Calculations on Ba(O₂)F (Cm) with r2SCAN yield an electrons per atom (filled shells, Ba 5p) of 5.9, a band centre from the valence band top (filled shells, Ba 5p) of -11.57 eV, an electrons per atom (filled shells, O 2p) of 4.2, a band centre from the valence band top (filled shells, O 2p) of -4.50 eV, an electrons per atom (filled shells, F 2p) of 5.8 and a band centre from the valence band top (filled shells, F 2p) of -3.49 eV.
With r2SCAN, we obtain for RbInSiO₄ (P31c) a quadrupole coupling size (In) of 85.7 MHz, a highest NQR line (In) of 14.3 MHz, a field gradient Vzz (Si) of 0.04 ×10²¹ V/m² and a field gradient's asymmetry (Si) of 0.00.
With r2SCAN, we obtain for stannite CuZn₂InS₄ (I4̄2m) a field gradient Vzz (Cu) of -0.192 ×10²¹ V/m², a field gradient's asymmetry (Cu) of 0.00, a quadrupole coupling size (Cu) of 1.02 MHz, a highest NQR line (Cu) of 0.510 MHz, a field gradient Vzz (Zn) of 0.52 ×10²¹ V/m² and a field gradient's asymmetry (Zn) of 0.00.
With r2SCAN, we obtain for Sc₂CoAuC (P4/mmm) an electrons per atom (filled shells, Sc 3d) of 1.8, a band centre from the Fermi level (filled shells, Sc 3d) of -2.65 eV, an electrons per atom (filled shells, Co 3d) of 7.7, a band centre from the Fermi level (filled shells, Co 3d) of -2.48 eV, an electrons per atom (filled shells, Au 5d) of 9.6 and a band centre from the Fermi level (filled shells, Au 5d) of -5.07 eV.
With r2SCAN, we obtain for YPdPtIn (P-6m2) an interband ε2 (0.5 eV) of 97, an interband ε2 (0.75 eV) of 47, an interband ε2 (1 eV) of 25, an interband ε2 (1.25 eV) of 19, an interband ε2 (1.5 eV) of 13 and an interband ε2 (2 eV) of 8.9.
Calculations on YPt₂In₂ (P3̄m1) with r2SCAN yield a colour CIELAB (L*) of 80, a colour CIELAB (a*) of 2, a colour CIELAB (b*) of 3 and a colour CIELAB (C*) of 3.
Calculations on NaPtTeO6 (P-31c) with r2SCAN yield a site moments (Pt) of 0.28 μB and a site moments (O) of 0.10 μB.
Calculations on the 119Sn Mössbauer resonance in La₃Rh₄Sn₂ (C2/m) with r2SCAN yield an isomer shift against CaSnO3 or SnO2 (Sn) of 1.66 mm/s, a quadrupole splitting (Sn) of -1.04 mm/s, a field gradient Vzz (Sn) of 12.5 ×10²¹ V/m² and a field gradient's asymmetry (Sn) of 0.22.